Computed values

Crystal & Space group & Case & Theory & Remark & Mean electron effective mass [electron masses] \\
\hline
monoclinic PbGe2Br6 & C2/m, No. 12 & 2D sheet, 2-layer & r2SCAN & - & 0.31 \\
2H-stannic sulfide & P-3m1, No. 164 & - & r2SCAN+D3(BJ)-ATM+SOC & - & 0.47 \\
monoclinic Al2PN & Cm, No. 8 & - & r2SCAN & doubtful & 0.41 \\
Rb2MnHgCl6 & R-3 & - & r2SCAN+rVV10 & not the ground state & 0.34 \\
orthorhombic Rb2MgZnAu2Te4 & C222, No. 21 & - & HSE06 & - & 0.25 \\
Ba2SnGeO6 & P21 & - & r2SCAN & - & 0.45 \\
monoclinic GaAlTe3 & Cc, No. 9 & - & PBEsol & - & 0.21 \\
orthorhombic CsRbAs3 & Fmmm, No. 69 & - & HSE12 & - & 1.19 \\
monoclinic Ba3Sr3TiO8 & C2/m, No. 12 & - & r2SCAN & doubtful: two programs disagree under PBEsol & 0.63 \\
monoclinic Bi2SSeI2 & Pm, No. 6 & 2D sheet, 2-layer & HSE06+D3 & - & 0.25 \\
rhombohedral YBr3 (yttrium tribromide) & R-3, No. 148 & 2D sheet, 3-layer & HISS & - & 1.06 \\
monoclinic Mg2VI6 & C2/m, No. 12 & 2D sheet, 2-layer & r2SCAN+D3(BJ) & - & 1.59 \\